Computed values

r2SCAN predicts that an O atom (bonded to 1 In, 2 Ga and 1 Zn at 1.85 to 2.39 Å) in amorphous InGaZnO4 of low density (5.24 g/cm³) (defect-free, quenched sample 2) (remark: such values missed their lab check; a learned potential made the glass; the sign means little, as η is near 1) has a C_Q(¹⁷O) of 4.25 MHz and an electric field gradient asymmetry parameter of 0.90. LAK on r²SCAN geometries predicts that a Zn atom (bonded to 4 O; 3.48 Å from the defect) at an O vacancy holding one H (charge -1; as H on metal; the missing O was bonded to 1 In and 2 Zn; nearest metals Zn at 1.8 Å, In at 2.1 Å, Zn at 2.8 Å, Zn at 2.8 Å and Zn at 3.0 Å) in In-Ga-Zn oxide (amorphous, 1:3:6 metal atomic ratio) (remark: such values missed their lab check; a learned potential made the glass; it may ionize in a larger cell; metals trap two of the electrons, and in HSE06 such forms are almost never as stable as charge +1) has a ⁶⁷Zn quadrupole coupling constant (C_Q) of 25.1 MHz. PBE0-D3(BJ) gives the gas-phase reaction Ni(CO)3(NCMe) → Ni(CO)2(NCMe) + CO (NCMe: acetonitrile) (remark: this method missed its lab check) a bond dissociation enthalpy (BDE) at 298 K of 103.0 kJ mol⁻¹ and a ΔrS(298 K, 1 bar) of 161 J/(mol K). harmonic transition-state theory on rev-vdW-DF2 predicts that the surface dissociation step CH3CHCH2* + * → CH3CHCH* + H* on Hf/N-terminated HfN(100) (remark: this method missed its lab check on barriers; the program warned about an electronic state) has a decadic logarithm of the forward rate coefficient in s⁻¹ at 200 °C of 4.5, a decadic logarithm of the forward rate coefficient in s⁻¹ at 300 °C of 6.1, a decadic logarithm of the forward rate coefficient in s⁻¹ at 400 °C of 7.2, a log10 of the site-normalized backward rate constant in s⁻¹ at unit coverages, 300 °C of 5.9 and a log10 γ at 300 °C, γ = reaction probability per gas-surface collision of -3.0. RPBE//r²SCAN+rVV10 predicts that a neutral O atom on N's site in clean (10-10) surface of GaN strained in-plane by +3.0% (slab model with a 1.40 nm² lateral cell) (remark: r2SCAN+rVV10 missed its lab check; may include the trapping of the dopant's carrier) has a ΔE_seg(L6→L1, the top layer), negative for favourable segregation of -1.25 eV, a segregation energy from the sixth atomic layer to the second atomic layer, negative if favourable of -0.13 eV and an energy change on moving the atom from the sixth layer to the third layer of -0.34 eV. LAK on r²SCAN geometries gives an O atom (bonded to 2 Ga and 1 Zn; 2.89 Å from the defect) at an O vacancy (charge 0; the missing O was bonded to 2 Ga and 2 Zn; nearest metals Ga at 1.6 Å, Ga at 1.7 Å, Zn at 2.6 Å, Zn at 2.8 Å and Zn at 3.3 Å) in a-Ga-Zn-O (cation ratio Ga:Zn = 1:2) (remark: such values missed their lab check; a learned potential made the glass; includes a lasting rearrangement of the glass) a C_Q(¹⁷O) of 4.17 MHz. transition-state theory on optB88-vdW//r²SCAN+rVV10 predicts that the reaction [C2H2N3]* + HfCl4 → Cl* + [C2H2N3]HfCl3 at a full inhibitor layer of 1,2,4-triazole (bound by triazole + NH2* → C2H2N3* + NH3; 3.4 per nm²), less one molecule per cell, on amorphous Si3N4 with 4.3 NH2 and 4.3 NH per nm² (1.16 nm² cell, gas at 10 Pa) (remark: not checked against measurements; from a constrained structure, not a true saddle; its edge-sharing tetrahedra may be unusually reactive; one patch of a glass that a learned potential made; the slab has a lower form; with estimated vibrations) has an Arrhenius activation energy of the reaction from the adsorbed state at 250 °C of 2.28 eV, a log10 of the forward rate constant from the adsorbed state (s⁻¹) at 250 °C of -8.9, a log10 of the rate constant of the reverse reaction in s⁻¹ at 250 °C of 3.7 and a log10 of the reaction probability per surface collision at 250 °C of -6.4. r²SCAN+rVV10 gives Al(CH3)2Cl/Ru(0001) (clean surface) (coverage 0.99 × 10¹⁴ cm⁻², molecular state) (remark: at best metastable, as a reacted form is lower in r2SCAN+rVV10) a shortest Al(adsorbate)-Ru(surface) bond length of 2.51 Å, a shortest Cl(adsorbate)-Ru(surface) bond length of 2.54 Å, a shortest C(adsorbate)-Ru(surface) bond length of 2.53 Å, a largest change in aluminum-chlorine bond length on adsorption of 0.116 Å, a largest change in aluminum-carbon bond length on adsorption of 0.063 Å and a largest change in carbon-hydrogen bond length on adsorption of 0.014 Å. PBEsol gives wurtzite GaN with Sc on 33.3% of the cation sites ((0001) film at -3% biaxial strain, one quasi-random Ga32Sc16N48 cell, uniform polarization reversal through the layered hexagonal structure) (remark: the same calculation in r2SCAN+rVV10 missed its lab check; real films switch at far lower fields) an Ec (intrinsic, max. path slope, forward) of 38.1 MV/cm and an Ec,int from the path's maximum slope, backward direction of 40.5 MV/cm. r²SCAN-D4//ωB97X-D3(BJ) gives dissociative electron attachment to gas-phase YH2 yielding YH⁻ + H (remark: not checked against measurements) an Eth (thermochemical, 0 K) of 2.19 eV. r²SCAN+rVV10 predicts that InCl3/a-SiO2 with 4.1 surface OH groups per nm² (coverage 0.69 × 10¹⁴ cm⁻², molecular state) (remark: one small patch, and a learned potential made the glass; the surface is metastable, as it has a lower form) has a deformation energy of the surface of 0.29 eV, an E(adsorbate in adsorbed geometry) − E(relaxed free adsorbate) of 0.18 eV, an interaction term of the adsorption energy, with adsorbate and surface in their deformed geometries of -1.89 eV, a change in nonlocal dispersion energy on adsorption of -0.28 eV, a ΔZPE of adsorption of 0.02 eV and a maximum harmonic frequency of the adsorbate of 387 cm⁻¹. optB88-vdW//rev-vdW-DF2 gives the reaction BH2N(CH3)2* → BHN(CH3)2* + H* on Mo(321) (remark: the same calculation in rev-vdW-DF2 missed its lab check) a forward barrier Ea,fwd, referenced to the adsorbed reactant of 0.31 eV and an apparent activation energy relative to the gas-phase reactant of -1.93 eV.